DFT results

* KBaZn2P2 (P63/mmc), no spin: r²SCAN shear modulus of elasticity 33 GPa, Young's modulus E 80 GPa
* hexagonal B2 Ir1 Pt2 (P6$_3$/mmc): r²SCAN shear modulus of elasticity 73 GPa, Young's modulus E 201 GPa